{"formula": "supported cluster of 6 nickel atoms on bare β-Mo2N(001)", "case": "most stable structure located, not reacted with the substrate", "xc": "r2SCAN+rVV10", "remark": "this method missed its lab check; rests on an intact structure that is metastable against reacting with the surface; the slab's magnetism may be an artefact", "energy to split into adsorbed clusters of 3 and 3 atoms [eV]": 0.12}
{"formula": "W6 cluster adsorbed on clean TiC(100)", "case": "most stable structure located, not reacted with the substrate", "xc": "RPBE", "remark": "the same calculation in r2SCAN+rVV10 missed its lab check; rests on an intact structure that is metastable against reacting with the surface", "energy to split into adsorbed clusters of 3 and 3 atoms [eV]": 3.51}